InGaZnO4 (amorphous, quench rate = 270 K/ps), O atom (neighbours Ga at 1.86 Å (which has 4 O), Ga at 1.99 Å (5 O), Zn at 2.04 Å (4 O), Zn at 2.47 Å (4 O); 2.45 Å from the defect) at an O vacancy holding one H (charge +1; as H on metal; the missing O was bonded to 1 Ga and 3 Zn; nearest metals Ga at 1.8 Å, Zn at 2.1 Å, Zn at 2.3 Å, Zn at 2.8 Å and Zn at 2.9 Å) by r2SCAN (remark: not checked against measurements; a learned potential made the glass; without the cell's charged background, about 0.2 eV higher per unit of positive charge; with the core hole its sign may differ) → O 1s BE shift (initial state only) vs. mean O BE of the defect-free film 0.35 eV, defect-induced initial-state shift in the O 1s binding energy of the same atom 0.74 eV